Calculated properties

We ran PBEsol on VReFe4 [No. 216] (-1% biaxial strain in the (001) plane) and found that its density is 11.41 g/cm³, its mean distance to the nearest neighbour is 2.391 Å, its shortest distance from Re to its first shell of neighbours is 2.663 Å, its longest distance from Re to its first shell of neighbours is 2.793 Å and its strain normal to the (001) plane is 0.942 %.
When BaMgAl3 [No. 119] is calculated with PBEsol, the density is 3.297 g/cm³, the mean distance to the nearest neighbour is 2.875 Å, the lattice constant a is 4.571 Å, the lattice constant c is 11.70 Å and the mean distance from the Ba site to its 16 nearest neighbours is 3.602 Å.